Computed values

We ran LDA on SrGaB2S6 in R-3 and found that its formation energy is -0.78 eV per atom.
When Ba₄Si₂Se₃S₅ in P1 is calculated with PBEsol, the average volume per atom is 27.1 Å3/atom.